DFT results

Compound, Space group, System, Functional, Remark, Result
GaP, -, "Li atom occupying a Ga lattice site (Li_Ga), μ_tot(q = -1) = 1 μB, μ_tot(q = -2) = 0 μB", r²SCAN, depends on the cell's size, mass-weighted displacement ΔQ between charge states -1 and -2 0.98 amu^½ Å; peak atomic displacement for the -1/-2 charge-state pair 0.05 Å
θ-Al2O3, -, "Si atom occupying an Al lattice site (Si_Al), Al site with O coordination number 4 and average bond distance 1.77 Å, supercell moment 0 μB for charge +1, 1 μB for charge 0", r²SCAN, one charge is never the lowest (negative U), mass-weighted displacement ΔQ between charge states +1 and 0 2.33 amu^½ Å; peak atomic displacement for the +1/0 charge-state pair 0.23 Å
A-La2O3, -, "Co atom occupying a La lattice site (Co_La), μ_tot(q = +1) = 5 μB, μ_tot(q = 0) = 4 μB", DD-r2SCAN, -, mass-weighted displacement ΔQ between charge states +1 and 0 2.51 amu^½ Å; peak atomic displacement for the +1/0 charge-state pair 0.14 Å
monoclinic HfO2, P21/c, "Sc on Hf's site next to interstitial Cu, net spin 0 μB at charge +2 and 1 μB at charge +1", HSE06, -, mass-weighted displacement ΔQ between charge states +2 and +1 1.94 amu^½ Å; peak atomic displacement for the +2/+1 charge-state pair 0.11 Å
wurtzite AlN, P63mc, "Na on Al's site, net spin 3 μB at charge +1 and 2 μB at charge 0", HISS, the spin is unsure, mass-weighted displacement ΔQ between charge states +1 and 0 1.34 amu^½ Å; peak atomic displacement for the +1/0 charge-state pair 0.13 Å
interstitial O near the interface of SiO2 on Si(111), -, "0.5 Å into the Si from interface 2, bonded to 2 Si at charge 0, bonded to 2 Si at charge -2", HSE06, one site in one model; one charge is only metastable; its depth differs with its charge; this method missed its lab check; includes rebonding, mass-weighted displacement ΔQ between charge states 0 and -2 8.5 amu^½ Å
Ge, -, "substitutional Pd dopant (Pd_Ge), μ_tot(q = 0) = 0 μB, μ_tot(q = -1) = 1 μB", r²SCAN, the spin is unsure, mass-weighted displacement ΔQ between charge states 0 and -1 2.44 amu^½ Å; peak atomic displacement for the 0/-1 charge-state pair 0.09 Å
tetragonal SrTiO3, "I4/mcm, no. 140", "Re atom occupying a Ti lattice site (Re_Ti), μ_tot(q = +2) = 1 μB, μ_tot(q = +1) = 2 μB", DD-r2SCAN, depends on the cell's size; may include a distortion of the host itself, mass-weighted displacement ΔQ between charge states +2 and +1 2.34 amu^½ Å; peak atomic displacement for the +2/+1 charge-state pair 0.11 Å
ordered Hf0.5Zr0.5O2, "Pc, no. 7", "C atom occupying an O lattice site (C_O), O site, 2 Hf + 2 Zr neighbours at a mean 2.19 Å, net moment 0 μB at charge +4 and 1 μB at charge +3, metastable form at charge +4", DD-r2SCAN, it has rearranged away from the named sites, mass-weighted displacement ΔQ between charge states +4 and +3 3.05 amu^½ Å; peak atomic displacement for the +4/+3 charge-state pair 0.20 Å
beta-Ga2O3, -, "Ti atom occupying a Ga lattice site adjacent to interstitial H (Ti_Ga–H_i), Ga site type: 6 × O at mean 2.00 Å, spin polarization 0 μB at q = +2 and 1 μB at q = +1, metastable minimum used for q = +1", r²SCAN, the pair isn't bound at some charges, mass-weighted displacement ΔQ between charge states +2 and +1 1.48 amu^½ Å; peak atomic displacement for the +2/+1 charge-state pair 0.12 Å
ZnSe, -, "As atom occupying a Se lattice site (As_Se), μ_tot(q = +1) = 0 μB, μ_tot(q = 0) = 1 μB", HISS, -, mass-weighted displacement ΔQ between charge states +1 and 0 12.78 amu^½ Å; peak atomic displacement for the +1/0 charge-state pair 0.80 Å
HfSiO4, I41/amd, "Sc on Hf's site, net spin 2 μB at charge +1 and 1 μB at charge 0", DD-r2SCAN, the same atoms are lower as another defect, mass-weighted displacement ΔQ between charge states +1 and 0 2.65 amu^½ Å; peak atomic displacement for the +1/0 charge-state pair 0.17 Å
substitutional S on the O site near the interface of amorphous Al2O3 on monolayer MoS2, -, "1.0 Å from interface 1 in a-Al2O3, coordinated by 3 Al", HSE06+D3(BJ), one site in one model; includes a wider rearrangement of the stack; not converged with the cell's size; this method missed its lab check; includes rebonding, mass-weighted displacement ΔQ between charge states +2 and 0 5.2 amu^½ Å
GaN, -, "interstitial Fe (Fe_i), μ_tot(q = +2) = 4 μB, μ_tot(q = +1) = 3 μB", HISS, -, mass-weighted displacement ΔQ between charge states +2 and +1 1.86 amu^½ Å; peak atomic displacement for the +2/+1 charge-state pair 0.13 Å
interstitial O near the interface of amorphous HfO2 on amorphous InGaZnO4, -, "1.1 Å into the amorphous InGaZnO4 from interface 1, bonded to 1 Hf + 1 O + 1 Zn at charge +2, bonded to 2 In + 1 Zn at charge -2", HSE06, one site in one model; a metastable level; includes a wider rearrangement of the stack; the defect moves or rebonds away from this site; not converged with the cell's size; this method missed its lab check; includes rebonding, mass-weighted displacement ΔQ between charge states 0 and -1 46.2 amu^½ Å
rutile SnO2, -, "Cu atom occupying a Sn lattice site (Cu_Sn), μ_tot(q = -1) = 2 μB, μ_tot(q = -2) = 1 μB", HSE06, -, mass-weighted displacement ΔQ between charge states -1 and -2 1.39 amu^½ Å; peak atomic displacement for the -1/-2 charge-state pair 0.13 Å